At the HSE level, Sr2PbGe2 in Cmmm shows a N(E) within ~0.4 eV of E<sub>F</sub> of 0.311 states/eV per atom.

According to rVV10, InMg<sub>3</sub>Co in P4/mmm, #123 has a N(E) within ~0.4 eV of E<sub>F</sub> of 0.568 states/eV per atom and a highest phonon frequency at q = 0 for the cell used in the calculation of 378.3 cm^-1.

At the r²SCAN level, a neutral Au vacancy (14-fold site) in Ca4Au3Sb in I4/mmm (32-atom cell) (remark: doubtful) shows a N(E) within ~0.4 eV of E<sub>F</sub> of 0.456 states/eV per atom.

According to PBEsol+U, Rh substituting for Hf in rock-salt HfC in Fm-3m (1 in 16) has a N(E) within ~0.4 eV of E<sub>F</sub> of 0.239 states/eV per atom.

According to HSE, Ni<sub>8</sub>Ge<sub>3</sub>Si in Imm2, #44 has a N(E) within ~0.4 eV of E<sub>F</sub> of 0.383 states/eV per atom.

According to vdW-DF2, W2N3 in Cm (remark: doubtful: the average over energy may be far from the value at the Fermi level itself, and can even change the other way) has a N(E) within ~0.4 eV of E<sub>F</sub> of 0.109 states/eV per atom.

According to SOGGA11, W incorporated on the Nb sublattice (W<sub>Nb</sub>) (site 1 of 4) in Nb<sub>7</sub>Ta<sub>2</sub> in C2/m, #12 (1 in 28) has a N(E) within ~0.4 eV of E<sub>F</sub> of 1.376 states/eV per atom.

At the r²SCAN+SOC level, a neutral Mo vacancy (V<sub>Mo</sub>) (site 1 of 2) in Mo<sub>2</sub>W<sub>3</sub>NbC<sub>3</sub> in P3m1, #156 (36-atom cell) shows a N(E) within ~0.4 eV of E<sub>F</sub> of 0.438 states/eV per atom.

At the LDA level, Ga<sub>4</sub>AgSr<sub>2</sub>Ge<sub>3</sub> in C222, #21 shows a N(E) within ~0.4 eV of E<sub>F</sub> of 0.318 states/eV per atom.

At the GGA-PBEsol level, In incorporated on the Ge sublattice (In<sub>Ge</sub>) (next to 1 Ge and 3 Si) in Ge<sub>3</sub>Si<sub>7</sub>C<sub>2</sub> in P3m1, #156 (1 in 12) shows a N(E) within ~0.4 eV of E<sub>F</sub> of 0.150 states/eV per atom.

At the revTPSS level, Ni<sub>3</sub>Cu<sub>3</sub>Sb<sub>2</sub> in Fmmm, #69 shows a N(E) within ~0.4 eV of E<sub>F</sub> of 0.603 states/eV per atom.

According to optB88-vdW, TaHfN in P4/nmm, #129 has a N(E) within ~0.4 eV of E<sub>F</sub> of 0.463 states/eV per atom.

According to HSE12s, Bi<sub>4</sub>BaO<sub>6</sub>Br<sub>2</sub> in I4/mmm, #139 (remark: doubtful) has a N(E) within ~0.4 eV of E<sub>F</sub> of 0.110 states/eV per atom.

At the GGA-PBEsol level, Nb substituting for Ti in TiVAl2 in P4/mmm (1 in 9) shows a N(E) within ~0.4 eV of E<sub>F</sub> of 0.755 states/eV per atom.

At the HSE level, Fe incorporated on the Co sublattice (Fe<sub>Co</sub>) in Ga<sub>3</sub>Co<sub>2</sub>Sr in Cmcm, #63 (1 in 8) (remark: doubtful: the cells may be in different spin or electronic states, so their differences needn't come from the stated change) shows a N(E) within ~0.4 eV of E<sub>F</sub> of 0.276 states/eV per atom and a total spin moment per cell of 14.12 Bohr magnetons.

According to BEEF-vdW, a neutral Pt vacancy (V<sub>Pt</sub>) in Pd<sub>2</sub>PtFe in P4/mmm, #123 (32-atom cell) has a N(E) within ~0.4 eV of E<sub>F</sub> of 0.989 states/eV per atom, a spin polarization near the Fermi level of -48.22 %, a total spin moment per cell of 33.3 Bohr magnetons and a max. atomic spin moment m<sub>s</sub> of 3.225 Bohr magnetons.